Simulation summary

Crystal; Case; Method; Remark; Infrared intensity (per cell, summed over both in-plane directions) [km/mol]
(0001)-oriented SiC (4H polytype) with one hydrogen atom bonded to each uppermost silicon atom; band of the symmetric Mo-O stretch of O bonded to Mo (one mode per cell) at the reacting site after the step Si-H* + MoO2Cl2 → Si-MoO2Cl* + HCl, in-plane cell area of 1.0 nm²; GGA-PBEsol; "not checked against measurements; the product may have lower forms; rough, from few k-points"; 100